Computed values

Q: What does r2SCAN+rVV10 give for V-phase Sc2AlSi2?
A: The density is 3.33 g/cm³, the energy above competing phases is -26 meV/atom, the cohesive energy is 5.12 eV/atom and the states at Fermi level is 0.31 per eV per atom.

Task: estimate the DFT (r2SCAN) result for the Co4AlGe3(10-11) surface (R3, rhombohedral).
Answer: adsorption energy of whole N2 in r2SCAN -0.95 eV

Q: What does DFT (r2SCAN) give for Co2AlO4 (Imma)?
A: The bulk modulus is 219 GPa.

Task: estimate the DFT (r2SCAN) result for LiBiO2 (Pbcm).
Answer: density 6.50 g/cm³, energy above competing phases 96 meV/atom and cohesive energy 3.89 eV/atom

Q: What does r2SCAN+rVV10 give for Ge2Se3 (P21/c)?
A: The volume is 27.7 Å³/atom.

Task: estimate the r2SCAN+U+rVV10 result for Mn2CrSbO6 (P21/c, monoclinic).
Answer: bulk modulus 199 GPa

Task: estimate the DFT-PBEsol result for the (11-20) surface of CoNiSi4 (R-3m) (no spin).
Answer: work function 5.01 eV

Q: What does DFT (r2SCAN) give for VNi47Ge16 (I4/mmm, tetragonal)?
A: The net moment is 0.06 μB/atom.

Task: estimate the r2SCAN+rVV10 result for Cd5Te4S (R3m).
Answer: bulk modulus 45 GPa

Q: What does DFT (r2SCAN) give for Cu2TiS4 (Imma, orthorhombic)?
A: The net moment is 0.00 μB/atom.

Q: What does DFT (r2SCAN) give for Mo16Ni31Sn (Fmm2) (remark: metallic, and in good metals electrons carry most of the heat)?
A: The Debye mean of the sound speeds is 3.43 km/s, the highest sound speed in any direction is 6.77 km/s, the lowest sound speed in any direction is 2.18 km/s, the acoustic impedance of a polycrystal is 60.8 MRayl and the least lattice thermal conductivity at 300 K by Cahill's model is 1.10 W/(m K).

Q: What does DFT (r2SCAN) give for the Ag8Hg4NiGe3O16(-111) surface (P1, triclinic)?
A: The surface energy is 0.53 J/m2.

Q: What does DFT (r2SCAN) give for the Th2SnN2(105) surface (I4/mmm, tetragonal)?
A: The surface energy is 0.84 J/m2.

Q: What does r2SCAN+rVV10 give for Ca5Nb4O15 (P-3m1)?
A: The net moment is 0.00 μB/atom.

Task: estimate the DFT (r2SCAN) result for the Nb3Mo3SnSi(12-32) surface (R3, rhombohedral).
Answer: surface energy 2.45 J/m2

Q: What does hybrid DFT (HSE06) give for Sr5Ga6O14 (Cmc21, orthorhombic)?
A: The energy of formation is -2.41 eV/atom.

Q: What does DFT (r2SCAN) give for SrCaO2 (R-3m, rhombohedral)?
A: The volume is 15.4 Å³/atom.

Task: estimate the the study of a defect (r2SCAN, against HSE06's band edges) result for Co incorporated on the Ag sublattice in Ag3Cu3P2S8 (P1, triclinic).
Answer: defect's formation energy in mid-gap, under the growth that favours it 0.90 eV

Task: estimate the DFT (r2SCAN) result for a neutral missing Ca atom in Li2CaAu3 (P63/mmc, hexagonal) (calcium chemical potential at its upper limit).
Answer: defect formation energy 2.53 eV

Task: estimate the PBEsol+U+V (U and V by linear response) result for orthorhombic lanthanum vanadium trioxide (element: V).
Answer: largest moment of an atom by PBEsol+U+V 1.52 μB

Q: What does hybrid DFT (HSE06) give for spinel MgRh2O4 (Fd-3m)?
A: The theoretical band gap is 3.10 eV.

Task: estimate the the study of a defect (r2SCAN+rVV10, against HSE06's band edges) result for C on N's site in Th3AsN3 (R3m).
Answer: defect's formation energy in mid-gap, under the growth that favours it 0.35 eV

Q: What does r2SCAN+rVV10 give for the (001) surface of Zn3BeTe4 (I-42m)?
A: The surface energy is 0.65 J/m2.

Q: What does RPBE give for the FeCo2(102) surface (P4/mmm, tetragonal)?
A: The work function is 4.34 eV.

Q: What does DFT (r2SCAN) give for La3YO6 (R-3)?
A: The density is 5.71 g/cm³, the energy above competing phases is 4 meV/atom and the cohesive energy is 7.02 eV/atom.

Q: What does r2SCAN+rVV10 give for 1T-germanium ditelluride?
A: The bulk modulus is 29 GPa.

Task: estimate the r2SCAN+U result for Pb2Mn2CrO9 (P-1, triclinic) (remark: the magnetic order is undecided).
Answer: net moment 0.43 μB/atom

Task: estimate the DFT (r2SCAN) result for MgGa2GeN4 (I-42m, tetragonal).
Answer: volume 11.6 Å³/atom

Task: estimate the DFT (r2SCAN) result for LiTi2O4 (C2/m).
Answer: net moment 0.00 μB/atom

Q: What does DFT (r2SCAN) give for YRh3B2 (P6/mmm, hexagonal)?
A: The volume is 13.1 Å³/atom.

Task: estimate the B3LYP result for Ca7Zn24SnO32 (P1, triclinic).
Answer: net moment 0.00 μB/atom

Q: What does DFT (r2SCAN) give for the (011) surface of ScCoAl (Amm2)?
A: The surface energy is 1.68 J/m2.